Calculated properties

Formula; Symmetry; System; Functional; Remark; Result; observed
Nb4Ru5Co; C2/m; (100) surface plane, film thickness 13.3 Å; PET-OMat-S (machine-learned potential); -; surface formation energy 2.44 J/m^2; -
TiPd5Si; P4/mmm; neutral Ti-on-Si antisite defect, 28-atom supercell; hybrid DFT (HSE06); -; N(E) within ~0.4 eV of E_F 0.223 states/eV per atom; -
MgLaYAg; P4mm; Zn substituting for Mg, 1 in 8; DFT (r2SCAN); -; "unit-cell edge length a 3.774 Å; c 7.609 Å; average distance from the dopant site to its 14 nearest neighbors 3.491 Å; relative change in volume per atom -1.160 %"; -
MgZr3Ti2; P4/mmm; (110) surface plane, film thickness 6.4 Å; DFT (PBEsol); -; N(E) within ~0.2 eV of E_F 1.575 states/eV per atom; -
ZrNiSi; I4/mmm; (100) surface plane, film thickness 11.1 Å; BEEF-vdW; -; work function Φ 4.15 eV; -
Ag8CuIn3; P3m1; neutral Ag-on-Cu antisite defect, 48-atom supercell; DFT (LDA); doubtful: the cells may differ in a second way, such as a distortion that only some of them made, so their differences needn't come from the stated change; N(E) within ~0.4 eV of E_F 0.275 states/eV per atom; -
RbYTl2I6; R3; -; DFT (r2SCAN); -; "crystal density 4.569 g/cm³; average distance from each atom to its closest neighbor 3.190 Å; unit-cell edge length a 8.680 Å; c 22.47 Å; average nearest-neighbor distance around Tl (CN = 6) 3.530 Å"; -
Y6In2C; Fm-3m; (111) surface plane, film thickness 5.6 Å; HISS; -; work function Φ 3.76 eV; -
Nb; Cccm; (001) surface, 21.6 Å film; HSE12s+SOC; -; work function Φ 4.65 eV; Nb (bcc, Im-3m): work function 4.02 eV (single crystal, (001) face)
YCoSn; Pnma; (100) surface, 7.2 Å film; DFT (LDA); -; N(E) within ~0.2 eV of E_F 0.682 states/eV per atom; -
La2FeAlO6; C2/m; substitutional Cd on the Fe site, 1 out of 4; DFT (PBEsol); not the ground state; maximum local spin moment 3.835 μ_B; -
Sc4S; R-3m; (10-11) surface plane, film thickness 11.7 Å; DFT (r2SCAN); -; surface formation energy 1.14 J/m^2; -
YCuBi2; P4/nmm; (100) surface plane, film thickness 9.0 Å; PET-MAD-S 1.6 (machine-learned potential); -; surface formation energy 0.70 J/m^2; -
BaSbSe2F; P21/c; substitutional Rb on the Ba site, 1 out of 8; SevenNet-0+D3(BJ) (machine-learned potential); -; substitution energy 2.95 eV; -
CsMnVCl6; P312; (11-20) surface plane, film thickness 6.3 Å; r2SCAN+rVV10; doubtful: it includes the strain energy of another functional's geometry; surface formation energy 0.19 J/m^2; -
ordered Sn2.5Si0.5C; Pm; -; PET-OMat-S (machine-learned potential); -; E_form 0.61 eV/atom; -
SrMgIrO6; P312; neutral Sr interstitial, 27-atom supercell; vdW-DF3-opt1; -; N(E) within ~0.4 eV of E_F 0.632 states/eV per atom; -
YbFe4Ge2; P42/mnm; (100) surface, 3.5 Å film; rMS-RPBEl; 4f moments left out; magnetic moment 1.17 μ_B/atom; -
V3CrAl2C2; P3m1; (11-20) surface plane, film thickness 4.3 Å; DFT (r2SCAN); doubtful: it includes the strain energy of another functional's geometry; surface formation energy 2.83 J/m^2; -
Sr4Sb2N; -; (100)-cut slab, thickness: approx. 10 Å, indexing: ordered cell; BEEF-vdW; -; N(E) within ~0.2 eV of E_F 1.076 states/eV per atom; -
ScZnRhO4; Imma; neutral Zn-on-Sc antisite defect, 28-atom supercell, elemental reference states; DFT (PBEsol); -; formation energy E_f 5.78 eV; -
ilmenite-type sodium manganese trichloride; -; (10-11) surface plane, film thickness 21.6 Å; DFT (r2SCAN); -; surface formation energy 0.30 J/m^2; -
LiInSi2O6 clinopyroxene; -; (001) surface plane, film thickness 10.1 Å; DFT (r2SCAN); -; ionization potential (IP) 6.24 eV; -
YAsS; Pnma; (010) surface plane, film thickness 5.7 Å; DFT (r2SCAN); -; surface formation energy 1.43 J/m^2; -
ScSbO4; C2/c; neutral O vacancy (next to 2 Sb and 1 Sc), 24-atom supercell; mTASK; -; "calculated maximum gap around the Fermi energy 3.099 eV; calculated energy separation between the highest filled and lowest empty states 3.099 eV"; -
MgPSe3; -; substitutional Bi on the Se site in a sheet, 1 out of 24; r2SCAN+D3(BJ); -; "net spin magnetic moment per cell 1 μ_B; maximum local spin moment 0.269 μ_B"; -
WInO4; C2/m; -; DFT (PBEsol); -; E_form -1.92 eV/atom; -
TaW2Mo; Fm-3m; (110) surface plane, film thickness 6.7 Å; hybrid DFT (HSE06); doubtful: it includes the strain energy of another functional's geometry; surface formation energy 3.57 J/m^2; -
Ti6ZnSn; P4/mmm; -; hybrid DFT (HSE06); doubtful: it includes the strain energy of another functional's geometry; excess enthalpy over a mechanical mixture of Pm-3m Ti3Sn and Pm-3m Ti3Zn 2.139 meV per atom; -
cesium tetrafluoroarsenate(III) (CsAsF4); C2; -; r2SCAN-L; doubtful: it includes the strain energy of another functional's geometry; E_form -2.44 eV/atom; -
K3ScTa2O9; P-3m1; W substituting for Ta, 1 in 6; vdW-DF3-opt2; doubtful: it includes the strain energy of another functional's geometry; substitution energy 0.29 eV; -
Hf5Ge3; P63/mcm; substitutional Ru on the Hf site (15-fold site), 1 out of 20; r2SCAN+SOC; doubtful: it includes the strain energy of another functional's geometry; substitution energy 1.74 eV; -